Simulation summary

[rVV10] NbSn2S5Se (P1), Ga_{Sn} center (next to 6 S), 1 of 8 replaced: electronic density of states near the Fermi level (within about 0.4 eV) = 0.236 states/eV per atom
[DFT-LDA] TaCoNiSi3 (R3m), (11-20) surface, 5.8 Å thick film: electronic density of states near the Fermi level (within about 0.2 eV) = 0.443 states/eV per atom
[optB88-vdW] Ti5Se4 (I4/m), Sn_{Ti} center (7-fold site), 1 of 15 replaced: electronic density of states near the Fermi level (within about 0.4 eV) = 0.718 states/eV per atom
[N12] CaZnSi2N4 (I-4): elastic modulus C44 = 133.1 GPa, Poisson's ratio from the Hill-averaged bulk and shear moduli = 0.293, polycrystalline longitudinal elastic wave velocity vl = 8.132 km s⁻¹, vt (polycrystal) = 4.400 km s⁻¹, Debye temperature (elastic) = 658.0 K
[r2SCAN meta-GGA] Ta3V3Rh2 (R32), (10-10) surface, 8.0 Å thick film: electronic density of states near the Fermi level (within about 0.2 eV) = 1.116 states/eV per atom
[TM] La3Mn2Sb3O14 (R-3m), Sn_{Sb} center, 1 of 6 replaced: total spin magnetic moment of the cell = 19 Bohr magnetons, maximum atom-resolved spin moment = 4.470 Bohr magnetons
[HSE06 hybrid DFT] ditantalum silicide (I4/mcm), Cu_{Si} center, 1 of 8 replaced: substitution energy E_sub = 1.57 eV
[DFT (PBEsol)] Sc5Ru4Rh (P4/mmm), (110) surface, 6.7 Å thick film: electronic density of states near the Fermi level (within about 0.2 eV) = 1.046 states/eV per atom
[r2SCAN meta-GGA] LaScAl4 (C2/m), V_{Sc}^× center, relative to the pure elements, supercell of 36 atoms: defect formation energy = 1.58 eV
[mBEEF] Li3BaNb4O12 (Im-3): electronic density of states near the Fermi level (within about 0.4 eV) = 0.143 states/eV per atom
[HSE06 hybrid DFT] HgGeSb2 (I-42d), (110) surface, 6.7 Å thick film (remark: doubtful: it includes the strain energy of another functional's geometry): surface formation energy = 0.41 J m-2
[r2SCAN meta-GGA] TaNbWMo, (110) film, about 9 Å thick, with Ru for the outermost Mo: workfunction = 4.51 eV